1. α-quartz SiO₂ in P3₂21, #154, native oxygen interstitial, charge -1, spin 1/2, about C1 symmetry, nucleus: O with 2 Si at 1.60 Å, 2.73 Å from the atom with the most spin: r2SCAN on HSE06 geometries e²qQ/h for ¹⁷O -5.40 MHz, net spin within the atom's Voronoi cell 0.012 electrons
2. polar orthorhombic (Pca21) ZrO2, (001) film at -3% biaxial strain, uniform polarization reversal with oxygen crossing the cation planes, through Pbcm: RPA@r2SCAN on r2SCAN+rVV10 geometries (remark: not checked against measurements) ferroelectric switching barrier 137.0 meV per formula unit
3. gas-phase reaction BH2(NEtMe) → BH + HNEtMe: ωB97M(2)//PBE0-D3(BJ) (remark: not checked against measurements; the saddle lies below the separated products; the program warned about an electronic state) single-step enthalpy barrier at 298 K 443.2 kJ mol⁻¹
4. SiH3SiH2 adsorbed on Ru(0001) precovered with 5.9 O per nm², 1.02 nm² cell: rev-vdW-DF2 (remark: this method missed its lab check on clean surfaces; an adsorbate has partly split) energy of formation from SiH₄(g) and H₂(g) -3.54 eV
5. the product complex of the gas-phase protolysis Nb((CH3)3CN)(N(CH3)2)3 + HCl → Nb((CH3)3CN)(N(CH3)2)2Cl + HN(CH3)2, singlet: ωB97X-D3(BJ) H–N separation for the bond created by the reaction 1.02 Å, Mayer bond order of the new H–N bond made by the reaction 0.94
6. one copper atom on an unsupported, defect-free monolayer of 1T-PtSe₂: r2SCAN+rVV10 (remark: this method missed its lab check) E_sheet + E_free atom − E_sheet+atom at the most stable site 2.19 eV, energy at the top of the pass-through barrier, relative to the atom far from the sheet -0.91 eV, energy change on moving one Cu atom from the bulk to its most stable site 1.95 eV, E_TS for penetration vs. bulk Cu 3.22 eV
7. a 5-atom Ag cluster on bare MgO(100), lowest flat-lying form: r2SCAN+rVV10 minimum intra-cluster Ag-Ag bond length 2.68 Å, closest contact with a surface O atom 2.49 Å, cluster charge by Bader (QTAIM) partitioning -0.28 e, net Hirshfeld spin moment of the cluster 0.8 Bohr magnetons, cluster–substrate binding energy excluding the relaxation of the detached cluster (positive = bound) 2.13 eV
8. gaseous SnMe3(GeH3), name: (germyl)trimethyltin: binary-encounter-Bethe (BEB) theory on Hartree-Fock orbitals with an ωB97M-V threshold (remark: not checked against measurements) electron-impact ionization rate constant (Maxwellian EEDF, T_e = 2 eV) 5.5e-16 m³/s, electron-impact ionization rate constant (Maxwellian EEDF, T_e = 3 eV) 4.3e-15 m³/s, electron-impact ionization rate constant (Maxwellian EEDF, T_e = 5 eV) 2.7e-14 m³/s, electron-impact ionization rate constant (Maxwellian EEDF, T_e = 10 eV) 1.3e-13 m³/s
9. 1T-HfSe₂ monolayer, free-standing, with one top-side Se point vacancy and one Mn atom: RPBE on r2SCAN+rVV10 geometries (remark: the same calculation in r2SCAN+rVV10 missed its lab check) E_sheet + E_free atom − E_sheet+atom at the most stable site 2.00 eV, energy at the top of the pass-through barrier, relative to the atom far from the sheet -0.60 eV, lowest-energy-site energy with respect to an adatom on the pristine monolayer -0.18 eV, energy relative to an adatom on the pristine sheet at the transition state for passing through 1.21 eV
10. C + O system (two neutral atoms in free space), lowest electronic state found, spin-unrestricted: scalar-relativistic r2SCAN net number of unpaired spins at a separation of 0.8 Å 0.00, net number of unpaired spins at a separation of 0.9 Å 0.00, net number of unpaired spins at a separation of 1 Å 0.00
11. Zr + Os system (two neutral atoms in free space), lowest electronic state found, head-on collision, by centre-of-mass energy: scalar-relativistic ωB97M-V (remark: not checked against measurements; lacks spin-orbit coupling, which matters here) minimum approach distance at an energy of 1 eV 1.661 Å, minimum approach distance at an energy of 3 eV 1.619 Å, minimum approach distance at an energy of 10 eV 1.517 Å, minimum approach distance at an energy of 30 eV 1.367 Å, minimum approach distance at an energy of 100 eV 1.154 Å
12. Me3Al on the unpassivated Co(0001) surface, coverage 1.19 per nm², reacted: split into AlCH3 (on Co) and 2 × CH3 (on Co), 2 Al-C bonds opened: r2SCAN+rVV10 closest bonding distance of adsorbate Al to surface Co 2.40 Å, closest bonding distance of adsorbate C to surface Co 2.15 Å